Compound & Symmetry & Case & Theory & Result \\
\hline
Sb$_{2}$Te$_{3}$ (diantimony tritelluride) & - & Sb PKA, tetradymite-type (R-3m), 6-fold Te coordination of the PKA, 140 atoms, 0 K, r2SCAN+rVV10 lattice constants, PKA direction [-0.49 -0.51 1 -0.26] in four-index hexagonal notation, 24° from the nearest PKA→neighbour bond vector, passing 1.3 Å from the Te atom 2.9 Å along its path, one run with E$_{PKA}$ = 13.1 eV & r2SCAN molecular dynamics & kinetic energy of the struck atom (at 78.09 fs) 0.87 eV; kinetic energy of the struck atom (at 113.96 fs) 0.22 eV; kinetic energy of the struck atom (at 172.74 fs) 0.17 eV; kinetic energy of the struck atom (at 261.74 fs) 0.04 eV; kinetic energy of the struck atom (at 389.24 fs) 0.28 eV; kinetic energy of the struck atom (at 576.74 fs) 0.41 eV \\
AlN (aluminium nitride) & P6$_{3}$mc & Al PKA, wurtzite, PKA coordinated by 4 N, 192-atom box at 0 K, initial velocity along [-0.52 1 -0.48 0.13], 41° from the closest bond, line of flight 0.4 Å from the Al atom 3.1 Å in front, single 61.6 eV event & r2SCAN molecular dynamics & kinetic energy of the struck atom (at 405.54 fs) 0.40 eV; kinetic energy of the struck atom (at 609.14 fs) 0.01 eV \\
HfO2 & - & recoiling Hf atom, monoclinic baddeleyite structure, axes a < b < c, β = 99°, bonded to 7 O, 192-atom cell at 0 K, kicked about 3° off [-100], 46° from pointing at a bonded neighbour, on a line that passes 0.9 Å from the O atom 3.4 Å ahead, one trajectory after a recoil of 46.9 eV & r2SCAN molecular dynamics & kinetic energy of the struck atom (at 9.21 fs) 42.40 eV; kinetic energy of the struck atom (at 12.42 fs) 39.50 eV; kinetic energy of the struck atom (at 19.13 fs) 34.76 eV; kinetic energy of the struck atom (at 28.17 fs) 29.46 eV; kinetic energy of the struck atom (at 40.76 fs) 19.68 eV; kinetic energy of the struck atom (at 61.93 fs) 8.97 eV \\
MgO (magnesium monoxide) & Fm-3m & Mg PKA, E$_{recoil}$ = 74 eV, single run, T = 0 K, N = 184 atoms, CN = 6 (O), PKA direction [-1 -0.88 -0.23], 42° off the PKA→O bond vector, impact parameter b = 0.6 Å to Mg 2.9 Å ahead & r2SCAN molecular dynamics & kinetic energy of the struck atom (at 386.51 fs) 0.02 eV \\